Y6AsPTe4 (P2_1/m), 2 + 2 superlattice by r2SCAN meta-GGA → average distance between P and its 6 nearest neighbours 2.806 Å, average distance between As and its 6 nearest neighbours 2.876 Å
LaSc3As2P2 (Cmmm), 1 + 1 superlattice by r2SCAN meta-GGA → average distance between P and its 6 nearest neighbours 2.804 Å